monoclinic ZrMo2O8 (No. 15), Ta_Mo, 1 in 8 | HSE06 | substitution energy -0.7 eV
tetragonal WPt6Cu (No. 123), Pd_Pt (next to 4 Cu and 8 Pt), 1 in 24 | PET-OMat-S (machine-learned potential) | substitution energy 0.0 eV
SrIr2P2 (P32), Ni substituting for Ir (site 2 of 2), 1 in 18 | HSE06 | substitution energy 1.1 eV
tetragonal Ti2Pt2NiCuAl2 (No. 115), Ag_Ni, 1 in 4 | MACE-MPA-0 (machine-learned potential) | substitution energy 1.0 eV